Simulation summary

Q: What does HSE06 give for tetragonal Hf<sub>0.5</sub>Zr<sub>0.5</sub>O<sub>2</sub> in P42/nmc with Al at 12.5% and Ti at 6.25% of the cation sites and O vacancies at 3.12% of the O sites for charge neutrality (fully relaxed, single Hf<sub>13</sub>Zr<sub>13</sub>Al<sub>4</sub>Ti<sub>2</sub>O<sub>62</sub> SQS) (remark: not checked against measurements; the tetragonal cell is distorted, and is tetragonal only on average)?
A: The calculated energy band gap (counting any defect levels) is 5.0 eV.